Computed values

formula & symmetry & theory & energy of formation [eV per atom] \\
\hline
Rb₂HfF₆ (rubidium hexafluorohafnate(IV)) & #164 & PBEsol & -3.43 \\
KRb₄H₅ & #166 & BEEF-vdW & -0.22 \\